Calculated properties

Compound  System  Functional  Remark  Result
amorphous In-Ga-Zn oxide (In:Ga:Zn = 3:1:2)  Zn atom (bonded to 4 O at 1.89 to 2.08 Å), defect-free, quenched sample 1  DFT (r2SCAN)  such values missed their lab check; a learned potential made the glass  ⁶⁷Zn C_Q -26.4 MHz; quadrupole asymmetry parameter η 0.53
InGaZnO₄ in the amorphous phase  Zn atom (bonded to 4 O; 3.42 Å from the defect) at an O vacancy holding one H (charge +1; as H on metal; the missing O was bonded to 2 In and 1 Zn; nearest metals In at 2.1 Å, In at 2.1 Å, Zn at 2.3 Å, Ga at 2.9 Å and Zn at 3.1 Å)  HSE06 on r2SCAN geometries  such values missed their lab check; a learned potential made the glass; the structure isn't a minimum in HSE06  ⁶⁷Zn C_Q 17.5 MHz
a-InGaZnO (In:Ga:Zn = 1:1:2)  Zn atom (bonded to 4 O at 1.97 to 2.16 Å), pristine structure from quench run 2  DFT (r2SCAN)  such values missed their lab check; a learned potential made the glass  ⁶⁷Zn C_Q 19.6 MHz; quadrupole asymmetry parameter η 0.29
a-In-Zn-O (cation ratio In:Zn = 1:3)  Zn atom (bonded to 4 O; 2.43 Å from the defect) at an O vacancy holding one H (charge -1; as H on metal; the missing O was bonded to 2 In and 2 Zn; nearest metals Zn at 1.8 Å, In at 2.0 Å, In at 2.3 Å, Zn at 2.4 Å and Zn at 3.3 Å)  HSE06 on r2SCAN geometries  such values missed their lab check; a learned potential made the glass; it may ionize in a larger cell; metals trap two of the electrons, and in HSE06 such forms are almost never as stable as charge +1  ⁶⁷Zn C_Q 27.7 MHz
amorphous In-Ga-Zn oxide (In:Ga:Zn = 1:3:2)  Zn atom (bonded to 4 O; 2.58 Å from the defect) at interstitial H (charge +1; as a hydroxyl; nearest metals Ga at 2.4 Å, Zn at 2.6 Å, In at 2.6 Å, Ga at 2.7 Å and Zn at 2.9 Å)  LAK on r2SCAN geometries  such values missed their lab check; a learned potential made the glass  ⁶⁷Zn C_Q -25.2 MHz
a-InGaZnO (In:Ga:Zn = 3:1:1)  Zn atom (bonded to 5 O at 1.91 to 2.37 Å), pristine structure from quench run 3  HSE06 on r2SCAN geometries  such values missed their lab check; a learned potential made the glass  ⁶⁷Zn C_Q 43.7 MHz
amorphous In-Ga-Zn oxide (In:Ga:Zn = 1:3:6)  Zn atom (bonded to 4 O; 3.39 Å from the defect) at an O vacancy (charge 0; the missing O was bonded to 1 Ga and 3 Zn; nearest metals Zn at 1.5 Å, Ga at 1.5 Å, Zn at 2.0 Å, Zn at 2.3 Å and Zn at 3.4 Å)  DFT (r2SCAN)  such values missed their lab check; a learned potential made the glass  ⁶⁷Zn C_Q 37.1 MHz; quadrupole asymmetry parameter η 0.69
a-InGaZnO (In:Ga:Zn = 4:2:3)  Zn atom (bonded to 4 O; 2.61 Å from the defect) at interstitial H (charge -1; as a hydroxyl; nearest metals Ga at 2.4 Å, Zn at 2.6 Å, Zn at 2.8 Å, In at 2.9 Å and Ga at 3.0 Å)  DFT (r2SCAN)  such values missed their lab check; a learned potential made the glass; metals trap two of the electrons, and in HSE06 such forms are almost never as stable as charge +1  ⁶⁷Zn C_Q 18.3 MHz; quadrupole asymmetry parameter η 0.71
a-In-Zn-O (cation ratio In:Zn = 1:1)  Zn atom (bonded to 4 O at 1.95 to 2.00 Å), pristine structure from quench run 3  HSE06 on r2SCAN geometries  such values missed their lab check; a learned potential made the glass  ⁶⁷Zn C_Q 10.0 MHz
a-Ga-Zn-O (cation ratio Ga:Zn = 1:2)  Zn atom (bonded to 5 O; 3.98 Å from the defect) at an O vacancy holding one H (charge -1; as H on metal; the missing O was bonded to 2 Ga and 1 Zn; nearest metals Zn at 1.6 Å, Ga at 1.8 Å, Zn at 3.0 Å, Ga at 3.2 Å and Zn at 3.3 Å)  DFT (r2SCAN)  such values missed their lab check; a learned potential made the glass; metals trap two of the electrons, and in HSE06 such forms are almost never as stable as charge +1  ⁶⁷Zn C_Q 16.4 MHz; quadrupole asymmetry parameter η 0.34
amorphous In-Ga-Zn oxide (In:Ga:Zn = 1:1:4)  Zn atom (bonded to 4 O at 1.93 to 2.00 Å), defect-free, quenched sample 2  HSE06 on r2SCAN geometries  such values missed their lab check; a learned potential made the glass  ⁶⁷Zn C_Q -7.1 MHz
a-InGaZnO (In:Ga:Zn = 5:1:6)  Zn atom (bonded to 4 O at 1.93 to 2.14 Å), pristine structure from quench run 3  DFT (r2SCAN)  such values missed their lab check; a learned potential made the glass  ⁶⁷Zn C_Q -17.1 MHz; quadrupole asymmetry parameter η 0.56